Calculated properties

Formula  Space group  System  Functional  Remark  Result
aqueous conversion of [In(C6H5N3)(H2O)5]³⁺ (octahedral, singlet, ligand bound by 1 ring N, protonated at ring N) to [In(C6H5N3)(H2O)7]³⁺ (square antiprismatic, singlet, ligand bound by 1 ring N, protonated at ring N)  -  balanced by liquid water; ligand, in any protonation state: benzotriazole  PBE0-D3(BJ)/SMD//B3LYP-D4 with no outer waters  not checked against measurements  Gibbs energy change under standard-state conditions at 25 °C 44.6 kJ/mol
[In(H2O)6]³⁺(aq) + C4H13N3(aq) ⇌ [In(C4H13N3)(H2O)3]³⁺(aq) + 3 H2O  -  ligand, in any protonation state: diethylenetriamine  ωB97M-V/C-PCM//B3LYP-D4 with no outer waters  the same calculation in ωB97M-V/SMD missed its lab check  log₁₀ K_bind (25 °C) 32.9
gaseous Hf(OMe)4(PH3)  -  name: tetramethoxo(phosphine)hafnium  binary-encounter-Bethe (BEB) theory on Hartree-Fock orbitals with an ωB97M-V threshold  not checked against measurements; Hartree-Fock's electronic state may differ from DFT's  peak electron-impact total ionization cross section (TICS) 25.5 Å²; electron energy at the ionization cross section maximum 82 eV
a-In–Ga–Zn–O with cation ratio In:Ga:Zn = 2:1:1  -  O atom (bonded to 1 In and 2 Ga; to 1 In, 2 Ga and 1 Zn without the defect; 2.60 Å from the defect) at interstitial H (charge -1; as a hydroxyl; nearest metals Ga at 2.4 Å, Zn at 2.6 Å, Ga at 2.6 Å, Ga at 2.6 Å and In at 2.9 Å)  LAK on r²SCAN geometries  such values missed their lab check; a learned potential made the glass; the structure isn't a minimum in HSE06; metals trap two of the electrons, and in HSE06 such forms are almost never as stable as charge +1; includes a lasting rearrangement of the glass  ¹⁷O quadrupole coupling constant (C_Q) 5.31 MHz
zinc blende GeSi  -  vanadium substituting for Ge  r²SCAN  this charge state isn't settled  vanadium Bader net charge at a total defect charge of 0 0.93 e
Al2SiO5 in non-crystalline form  -  reaction Si-O + HF → Si-F + H-O of one molecule with one Si-O bond, single site picked for low TS energy, d(Si–O) = 1.58 Å, attacked Si coordination 4 O, leaving O coordination 1 Si + 1 Al, ∠Si–O–Al = 142°  transition-state theory on r²SCAN+rVV10  not checked against measurements; a learned potential made the glass; other bonds change too; the highest of 4 saddles; the H passes by way of another atom; the attacked bond doesn't fully break; no tunnelling or back reaction  log₁₀(k_0/s⁻¹) at 25 °C, with the zero-point term absorbed into the prefactor k_0 11.9; log₁₀(k_0/s⁻¹) at 400 °C, with the zero-point term absorbed into the prefactor k_0 12.2; log₁₀(k_0/s⁻¹) at 900 °C, with the zero-point term absorbed into the prefactor k_0 12.3
Rh(CH2CHCH2)3* → Rh(CH2CHCH2)2* + CH2CHCH2* on NH-precovered Rh(111) (5.7 NH/nm²)  -  surface cell area 1.57 nm²  harmonic transition-state theory on rev-vdW-DF2  this method missed its lab check on clean surfaces' barriers; no saddle, and the path may rise further; may be too fast, as any rise to the separated fragments isn't counted  log10 k_fwd (s⁻¹) at 200 °C 4.9; log10 k_fwd (s⁻¹) at 300 °C 6.3; log10 k_fwd (s⁻¹) at 400 °C 7.3
Ti(CH3CH(CH2)CH3)F3 on the Al termination of Al3Ti(110)  -  -  r²SCAN+rVV10//rev-vdW-DF2  the same calculation in rev-vdW-DF2 missed its lab check  reaction energy to form it from solid titanium and gaseous CH4, HF and H2 -4.21 eV
CHC adsorbed on Ru(10-15)  -  surface cell area 1.35 nm²  RPBE//rev-vdW-DF2  at best metastable in rev-vdW-DF2  integral formation energy per adsorbate at 10.3 nm⁻², CH4(g)/H2(g) references 3.19 eV
hexagonal VSi2  P6222, no. 180  antisite mixing between the sublattices, S_LRO = 0.76, versus 1 for the ordered crystal and 0 for random site occupancy, static ions, orientational average  PBEsol + Kubo-Greenwood  not checked against measurements; the host has few or slow carriers, so it may be off severalfold  residual electrical resistivity 205 μΩ·cm
one S atom replacing one Si atom 1.5 Å under the Si-terminated (111) face of CoSi2  -  -  rev-vdW-DF2  this method missed its lab check on pure metals; the thin clean slab is slightly more stable with its upper planes slid  E_sub (S from H2S(g) − H2(g), Si to Si(s)) 0.67 eV; E_segr from a like site at 6.1 Å depth to this site (negative if exothermic) -0.11 eV
wurtzite (B4) ZnO with a bare (10-10) surface  -  surface O atom (bonded to 3 Zn, and to Hf of the adsorbate; 0.1 Å below the adsorbate-free surface's top heavy atom) beside the adsorbed product of the step HfCl3* → HfCl2* + Cl* (earlier: HfCl4 dissociates at its bond to Cl), surface coverage 0.75 nm⁻²  r²SCAN+rVV10  the product may have lower forms  shortest O-Zn bond distance 1.89 angstrom; maximum O–Zn bond length 1.96 angstrom; oxygen–hafnium bond distance to the adsorbate 2.67 angstrom